formula; symmetry; method; result
RuSr₂TlO₆; C2/m, No. 12; r2SCAN shifted to the HSE06 gap; "calculated absorption threshold measured from the band-gap energy 0.56 eV; optical absorption edge at 10 μm⁻¹ (direct transitions only) 2.72 eV; direct absorption coefficient at 589 nm 0.18 per μm; η_max of an ideal 0.5 μm thick solar cell (direct transitions only) 13.2 %"
GaPt₁₄Mn; Amm2, No. 38; r²SCAN; total DOS at the Fermi energy calculated with SOC 0.91 per eV per atom
La6CuAs2; P-62m; r2SCAN+rVV10; volume per atom 28.0 Å^3/atom
Ga₂Sr₃Si₄; C2/m, No. 12; r²SCAN; elastic tensor component C46 -4.8 GPa
Cr₂SbS₂; P2₁/m, No. 11; r²SCAN; "logarithmic derivative of the magnetic moment with respect to volume 0.59; modulus of hydrostatic compression 39.0 GPa"
Ir₃Hf₂Ca; P4/mmm, No. 123; r²SCAN; magnetic moment per atom 0.01 μB/atom
Sc3Sn; P63/mmc; r²SCAN; "μ_0M 0.30 T; degree of spin polarisation at the Fermi energy -21 %"
Al₄AgPt₃Sr₂; P-4m2, No. 115; r²SCAN; incompressibility 97 GPa